First-principles data

crystal & space group & method & remark & energy of mixing from Sc8Si and Zr8Si in the I4/mmm structure [meV/atom] \\
\hline
orthorhombic ZrSc$_{7}$Si & Fmm2, #42 & MS-B86bl & doubtful: it includes the strain energy of another functional's geometry & 1.918 \\